Pm6S14Si2Zn (space group P3) / r2SCAN shifted to the HSE06 gap (remark: 4f levels left out) / direct absorption edge (α = 1 μm⁻¹): 3.22 eV / theoretical absorption onset energy minus bandgap: 0.43 eV / direct absorption edge (α = 10 μm⁻¹): 3.53 eV / absorption coefficient at 589 nm from direct transitions: 0.00 per μm / η_max of an ideal 0.5 μm thick solar cell (direct transitions only): 3.6 %
AgH3NaRb (space group P21/m) / r2SCAN shifted to the HSE06 gap / direct absorption edge (α = 1 μm⁻¹): 3.73 eV / theoretical absorption onset energy minus bandgap: 0.31 eV / direct absorption edge (α = 10 μm⁻¹): 3.77 eV / absorption coefficient at 589 nm from direct transitions: 0.00 per μm / η_max of an ideal 0.5 μm thick solar cell (direct transitions only): 0.4 %
CeO6PaSr2 (space group P21/c) / r2SCAN shifted to the HSE06 gap / direct absorption edge (α = 1 μm⁻¹): 2.98 eV / theoretical absorption onset energy minus bandgap: 0.00 eV / direct absorption edge (α = 10 μm⁻¹): 3.04 eV / absorption coefficient at 589 nm from direct transitions: 0.00 per μm / η_max of an ideal 0.5 μm thick solar cell (direct transitions only): 2.6 %
As2O3 (space group P42/n) / r2SCAN+rVV10 shifted to the HSE06 gap / direct absorption edge (α = 1 μm⁻¹): 4.84 eV / theoretical absorption onset energy minus bandgap: 0.14 eV / direct absorption edge (α = 10 μm⁻¹): 5.19 eV / absorption coefficient at 589 nm from direct transitions: 0.00 per μm / η_max of an ideal 0.5 μm thick solar cell (direct transitions only): 0.0 %
NaLiPbF6 (space group P-31c) / r2SCAN shifted to the HSE06 gap / direct absorption edge (α = 1 μm⁻¹): 5.64 eV / theoretical absorption onset energy minus bandgap: 0.04 eV / direct absorption edge (α = 10 μm⁻¹): 6.06 eV / absorption coefficient at 589 nm from direct transitions: 0.00 per μm / η_max of an ideal 0.5 μm thick solar cell (direct transitions only): 0.0 %
MgGa2VO6 (space group P1) / r2SCAN+U shifted to the HSE06 gap / direct absorption edge (α = 1 μm⁻¹): 3.02 eV / theoretical absorption onset energy minus bandgap: 0.06 eV / direct absorption edge (α = 10 μm⁻¹): 4.75 eV / absorption coefficient at 589 nm from direct transitions: 0.00 per μm / η_max of an ideal 0.5 μm thick solar cell (direct transitions only): 3.4 %
Ba3Hf2O7 (space group I4/mmm) / r2SCAN shifted to the HSE06 gap / direct absorption edge (α = 1 μm⁻¹): 5.34 eV / theoretical absorption onset energy minus bandgap: 0.16 eV / direct absorption edge (α = 10 μm⁻¹): 6.06 eV / absorption coefficient at 589 nm from direct transitions: 0.00 per μm / η_max of an ideal 0.5 μm thick solar cell (direct transitions only): 0.0 %
Ba2HO3Sc (space group P4/nmm) / r2SCAN shifted to the HSE06 gap / direct absorption edge (α = 1 μm⁻¹): 5.14 eV / theoretical absorption onset energy minus bandgap: 0.23 eV / direct absorption edge (α = 10 μm⁻¹): 5.50 eV / absorption coefficient at 589 nm from direct transitions: 0.00 per μm / η_max of an ideal 0.5 μm thick solar cell (direct transitions only): 0.0 %
C7H12CuN5S3 (space group P21/m) / r2SCAN+rVV10 shifted to the HSE06 gap / direct absorption edge (α = 1 μm⁻¹): 4.49 eV / theoretical absorption onset energy minus bandgap: 0.09 eV / direct absorption edge (α = 10 μm⁻¹): 4.71 eV / absorption coefficient at 589 nm from direct transitions: 0.00 per μm / η_max of an ideal 0.5 μm thick solar cell (direct transitions only): 0.0 %
CaCrIO2 (space group C2/m) / r2SCAN+U shifted to the HSE06 gap / direct absorption edge (α = 1 μm⁻¹): 3.56 eV / theoretical absorption onset energy minus bandgap: 0.07 eV / direct absorption edge (α = 10 μm⁻¹): 3.86 eV / absorption coefficient at 589 nm from direct transitions: 0.00 per μm / η_max of an ideal 0.5 μm thick solar cell (direct transitions only): 1.0 %
CsO8PrW2 (space group C2/c) / r2SCAN shifted to the HSE06 gap (remark: 4f levels left out) / direct absorption edge (α = 1 μm⁻¹): 5.35 eV / theoretical absorption onset energy minus bandgap: 0.12 eV / direct absorption edge (α = 10 μm⁻¹): 5.52 eV / absorption coefficient at 589 nm from direct transitions: 0.00 per μm / η_max of an ideal 0.5 μm thick solar cell (direct transitions only): 0.0 %
Br3La5O10Te2 (space group C2/m) / r2SCAN shifted to the HSE06 gap / direct absorption edge (α = 1 μm⁻¹): 4.74 eV / theoretical absorption onset energy minus bandgap: 0.02 eV / direct absorption edge (α = 10 μm⁻¹): 4.77 eV / absorption coefficient at 589 nm from direct transitions: 0.00 per μm / η_max of an ideal 0.5 μm thick solar cell (direct transitions only): 0.0 %
RbBaYCl6 (space group P-31c) / r2SCAN+rVV10 shifted to the HSE06 gap / direct absorption edge (α = 1 μm⁻¹): 6.78 eV / theoretical absorption onset energy minus bandgap: 0.13 eV / direct absorption edge (α = 10 μm⁻¹): 6.85 eV / absorption coefficient at 589 nm from direct transitions: 0.00 per μm / η_max of an ideal 0.5 μm thick solar cell (direct transitions only): 0.0 %
Cl4FNp (space group I4/m) / r2SCAN+rVV10 shifted to the HSE06 gap / direct absorption edge (α = 1 μm⁻¹): 2.78 eV / theoretical absorption onset energy minus bandgap: 0.03 eV / direct absorption edge (α = 10 μm⁻¹): 3.53 eV / absorption coefficient at 589 nm from direct transitions: 0.00 per μm / η_max of an ideal 0.5 μm thick solar cell (direct transitions only): 4.6 %
CdCl8Pb3 (space group C222) / r2SCAN+rVV10 shifted to the HSE06 gap / direct absorption edge (α = 1 μm⁻¹): 3.64 eV / theoretical absorption onset energy minus bandgap: 0.04 eV / direct absorption edge (α = 10 μm⁻¹): 3.93 eV / absorption coefficient at 589 nm from direct transitions: 0.00 per μm / η_max of an ideal 0.5 μm thick solar cell (direct transitions only): 0.8 %
C20H22N2O10S2Zn (space group C2/m) / r2SCAN+rVV10 shifted to the HSE06 gap / direct absorption edge (α = 1 μm⁻¹): 3.76 eV / theoretical absorption onset energy minus bandgap: 0.13 eV / direct absorption edge (α = 10 μm⁻¹): 3.96 eV / absorption coefficient at 589 nm from direct transitions: 0.00 per μm / η_max of an ideal 0.5 μm thick solar cell (direct transitions only): 0.3 %